Calculated properties

KSrCO₃F in P-6m2, #187, ε_[0001] = +4.5%, uniaxial by DFT-PBEsol → average transverse strain -0.599 %
Ta₂NbBiO₁₀ in Pm, #6 by DFT-r2SCAN (remark: doubtful: it includes the strain energy of another functional's geometry) → E_form -2.43 eV per atom